Within r²SCAN+D3(BJ), C8H6O2 in P21/c (remark: doubtful) is found to have a hole mass (harmonic mean over directions) of 7.743 m_e.
Within r2SCAN, TiO2 in P6222 (remark: doubtful) is found to have a hole mass (harmonic mean over directions) of 1.741 m_e. In the lab, TiO2 (anatase, I41/amd) shows a hole mass of 0.8 m_e (298 K).